- Pt on Zr's site in amorphous Ni50Zr50, mean over sites: RPBE on r²SCAN geometries (remark: not checked against measurements; a learned potential made the glass; only 1 site gave a value; sites were chosen for an easy hop of the host's atom) energy gained on bringing a Zr vacancy from far away to a neighbouring site -0.22 eV, activation barrier for a jump into an adjacent vacant Zr site 0.65 eV